Calculated properties

- amorphous InGaZnO_x (In/Ga/Zn molar ratio 1/3/2), Ga atom (with a share of the trapped electrons; neighbours O at 1.83, 2.02 and 2.05 Å; nearest metal Zn at 2.37 Å; 1.56 Å from the defect) at an O vacancy holding one H (charge -1; as H on metal; the missing O was bonded to 2 Ga and 1 Zn; nearest metals Ga at 1.6 Å, Zn at 1.7 Å, Ga at 1.9 Å, Ga at 2.9 Å and Zn at 3.4 Å): HSE06 ΔSCF on r²SCAN geometries (remark: not checked against measurements; a learned potential made the glass; it may ionize in a larger cell; metals trap two of the electrons, and in HSE06 such forms are almost never as stable as charge +1; without the cell's charged background, about 0.2 eV higher per unit of positive charge) Ga 2p core-level shift (CLS) from the mean Ga binding energy in the pristine film -0.95 eV
- amorphous indium gallium oxide with an atomic In:Ga ratio of 1:1, Ga atom (neighbours O at 1.83, 1.83, 1.85 and 1.85 Å; nearest metal Ga at 3.09 Å), sample 5, generated by quenching, no defect introduced: r²SCAN ΔSCF (remark: not checked against measurements; a learned potential made the glass) Ga 2p core-level shift (CLS) from the mean Ga binding energy in the pristine film -0.05 eV
- pseudomorphic Al₀.₂₅Ga₀.₇₅N/GaN(0001), Ga atom (bonded to 3 N at 1.97 to 2.08 Å and 1 Ga at 2.66 Å; 1.8 Å from the defect's centre; 6.1 Å into the GaN from the interface at the Ga face (0001) of GaN) at an N vacancy (charge -1; 6.2 Å into the GaN from the interface at the N face (000-1) of GaN) in a stack: HSE06 ΔSCF (remark: atoms' shifts narrowly missed their lab check; one small model of the interface; the alloy is an ordered stand-in) Ga 2p chemical shift relative to the same atom in the absence of the defect -0.86 eV
- gallium monophosphide (GaP), S-H pair (S_P–Hᵢ), charge 0, atom: Ga with 1 H at 1.62 Å and 3 P at 2.33 Å, 1.6 Å from the defect: HSE06 ΔSCF on r²SCAN geometries (remark: such values missed their lab check, which had only other elements; one k-point can split like atoms by about 0.3 eV) Ga 2p core-level shift relative to the perfect crystal -0.43 eV
- amorphous In-Ga oxide (In:Ga = 1:5), Ga atom (with a share of the trapped electrons; neighbours O at 1.87, 1.88 and 1.92 Å; nearest metal Ga at 2.41 Å; 2.88 Å from the defect) at interstitial H (charge -1; as a hydroxyl; nearest metals Ga at 2.6 Å, Ga at 2.7 Å, Ga at 2.8 Å, Ga at 2.9 Å and Ga at 3.0 Å): r²SCAN ΔSCF (remark: not checked against measurements; a learned potential made the glass; metals trap two of the electrons, and in HSE06 such forms are almost never as stable as charge +1; includes a lasting rearrangement of the glass; without the cell's charged background, about 0.2 eV higher per unit of positive charge) Ga 2p core-level shift (CLS) from the mean Ga binding energy in the pristine film -0.62 eV
- Ga₂O₃ with an amorphous structure, Ga atom (with a share of the trapped electrons; neighbours O at 1.89, 1.92 and 1.98 Å; nearest metal Ga at 2.50 Å; 4.75 Å from the defect) at interstitial H (charge -1; as a hydroxyl; nearest metals Ga at 2.4 Å, Ga at 2.4 Å, Ga at 2.9 Å, Ga at 3.3 Å and Ga at 3.4 Å): HSE06 ΔSCF on r²SCAN geometries (remark: not checked against measurements; a learned potential made the glass; metals trap two of the electrons; includes a lasting rearrangement of the glass; without the cell's charged background, about 0.2 eV higher per unit of positive charge) Ga 2p core-level shift (CLS) from the mean Ga binding energy in the pristine film -0.61 eV
- amorphous gallium zinc oxide with an atomic Ga:Zn ratio of 5:1, Ga atom (neighbours O at 1.85, 1.87, 1.92, 1.96 and 2.07 Å; nearest metal Ga at 2.89 Å), sample 6, generated by quenching, no defect introduced: HSE06 ΔSCF on r²SCAN geometries (remark: not checked against measurements; a learned potential made the glass) Ga 2p core-level shift (CLS) from the mean Ga binding energy in the pristine film -0.36 eV
- amorphous gallium zinc oxide with an atomic Ga:Zn ratio of 1:5, Ga atom (with a share of the trapped electrons; neighbours O at 1.88, 1.89 and 1.97 Å; nearest metal Zn at 2.38 Å; 4.63 Å from the defect) at an O vacancy holding one H (charge -1; as H on metal; the missing O was bonded to 1 Ga and 3 Zn; nearest metals Ga at 1.7 Å, Zn at 1.8 Å, Zn at 2.3 Å, Zn at 2.6 Å and Zn at 3.1 Å): LAK ΔSCF on r²SCAN geometries (remark: not checked against measurements; a learned potential made the glass; it may ionize in a larger cell; metals trap two of the electrons, and in HSE06 such forms are almost never as stable as charge +1; without the cell's charged background, about 0.2 eV higher per unit of positive charge) Ga 2p core-level shift (CLS) from the mean Ga binding energy in the pristine film -0.89 eV
- amorphous gallium zinc oxide with an atomic Ga:Zn ratio of 1:2, Ga atom (neighbours O at 1.75, 1.78 and 1.80 Å; nearest metal Zn at 3.12 Å; 2.46 Å from the defect) at an O vacancy (charge +2; the missing O was bonded to 1 Ga and 2 Zn; nearest metals Zn at 2.1 Å, Zn at 2.1 Å, Ga at 2.5 Å, Zn at 2.9 Å and Zn at 3.3 Å): LAK ΔSCF on r²SCAN geometries (remark: not checked against measurements; a learned potential made the glass; includes a lasting rearrangement of the glass; without the cell's charged background, about 0.2 eV higher per unit of positive charge) Ga 2p core-level shift (CLS) from the mean Ga binding energy in the pristine film 0.90 eV
- amorphous In-Ga-Zn oxide (In:Ga:Zn = 1:4:1), Ga atom (with a share of the trapped electrons; neighbours O at 1.90, 1.93 and 1.96 Å; nearest metal Ga at 2.42 Å; 1.24 Å from the defect) at an O vacancy (charge 0; the missing O was bonded to 3 Ga; nearest metals Ga at 1.2 Å, Ga at 1.7 Å, Ga at 3.0 Å, Zn at 3.1 Å and Ga at 3.5 Å): r²SCAN ΔSCF (remark: not checked against measurements; a learned potential made the glass) Ga 2p core-level shift (CLS) from the mean Ga binding energy in the pristine film -0.35 eV
- amorphous indium gallium oxide with an atomic In:Ga ratio of 1:2, Ga atom (neighbours O at 1.81, 1.85 and 1.87 Å; H at 1.59 Å; nearest metal In at 3.35 Å; 1.59 Å from the defect) at an O vacancy holding one H (charge -1; as H on metal; the missing O was bonded to 3 Ga; nearest metals Ga at 1.6 Å, Ga at 2.1 Å, Ga at 2.9 Å, In at 3.1 Å and In at 3.4 Å): r²SCAN ΔSCF (remark: not checked against measurements; a learned potential made the glass; metals trap two of the electrons, and in HSE06 such forms are almost never as stable as charge +1; includes a lasting rearrangement of the glass; without the cell's charged background, about 0.2 eV higher per unit of positive charge) Ga 2p core-level shift (CLS) from the mean Ga binding energy in the pristine film -0.18 eV
- SiO₂/GaN structure with polar interfaces, Ga atom (bonded to 3 N at 1.87 to 1.89 Å; 3.1 Å from the defect's centre; 1.1 Å into the GaN from the interface at the Ga face (0001) of GaN) at an O vacancy with added F (charge +1; 1.0 Å into the amorphous SiO2 from the interface at the Ga face (0001) of GaN) in a stack: HSE06 ΔSCF (remark: atoms' shifts narrowly missed their lab check; one small model of the interface) Ga 2p core-level shift relative to the mean binding energy inside defect-free GaN 1.50 eV
- amorphous In-Ga-Zn oxide (In:Ga:Zn = 2:3:1), Ga atom (with a share of the trapped electrons; neighbours O at 1.87, 1.92 and 1.96 Å; nearest metal In at 3.07 Å; 1.59 Å from the defect) at an O vacancy (charge 0; the missing O was bonded to 2 In and 2 Ga; nearest metals Ga at 1.6 Å, In at 2.0 Å, In at 2.2 Å, Ga at 2.2 Å and Zn at 3.5 Å): HSE06 ΔSCF on r²SCAN geometries (remark: not checked against measurements; a learned potential made the glass) Ga 2p core-level shift (CLS) from the mean Ga binding energy in the pristine film 0.02 eV
- amorphous gallium zinc oxide with an atomic Ga:Zn ratio of 1:1, Ga atom (with a share of the trapped electrons; neighbours O at 1.85, 1.87 and 1.94 Å; nearest metal Ga at 2.59 Å; 3.73 Å from the defect) at interstitial H (charge -1; as a hydroxyl; nearest metals Zn at 2.2 Å, Zn at 2.4 Å, Ga at 2.5 Å, Ga at 3.0 Å and Ga at 3.0 Å): r²SCAN ΔSCF (remark: not checked against measurements; a learned potential made the glass; metals trap two of the electrons; includes a lasting rearrangement of the glass; without the cell's charged background, about 0.2 eV higher per unit of positive charge) Ga 2p core-level shift (CLS) from the mean Ga binding energy in the pristine film -0.32 eV
- amorphous indium gallium oxide with an atomic In:Ga ratio of 2:1, Ga atom (neighbours O at 1.83, 1.83 and 1.84 Å; H at 1.57 Å; nearest metal In at 3.21 Å; 1.58 Å from the defect) at interstitial H (charge -1; as H on metal; nearest metals Ga at 1.6 Å, In at 2.1 Å, In at 2.6 Å, In at 3.2 Å and In at 3.5 Å): LAK ΔSCF on r²SCAN geometries (remark: not checked against measurements; a learned potential made the glass; usually not the lowest form at this charge; without the cell's charged background, about 0.2 eV higher per unit of positive charge) Ga 2p core-level shift (CLS) from the mean Ga binding energy in the pristine film -0.45 eV
- gallium monoarsenide (GaAs), Os replacing Ga (Os_Ga), charge +1, atom: Ga with 4 As at 2.44 to 2.50 Å, 4.0 Å from the defect: r²SCAN ΔSCF (remark: such values missed their lab check, which had only other elements; one k-point can split like atoms by about 0.3 eV) Ga 2p core-level shift relative to the perfect crystal 0.15 eV, initial-state component of the gallium 2p XPS chemical shift, referenced to the defect-free host 0.21 eV, ΔEB(Ga 2p) due to final-state effects (vs. the pristine host) -0.06 eV
- amorphous indium gallium oxide with an atomic In:Ga ratio of 3:1, Ga atom (with a share of the trapped electrons; neighbours O at 1.85, 1.90 and 1.92 Å; nearest metal Ga at 3.06 Å; 1.7 Å from the defect) at an O vacancy (charge 0; the missing O was bonded to 2 In and 2 Ga; nearest metals Ga at 1.7 Å, In at 2.3 Å, Ga at 2.4 Å, In at 2.5 Å and Ga at 3.5 Å): HSE06 ΔSCF on r²SCAN geometries (remark: not checked against measurements; a learned potential made the glass; the structure isn't a minimum in HSE06; it may ionize in a larger cell) Ga 2p core-level shift (CLS) from the mean Ga binding energy in the pristine film -1.39 eV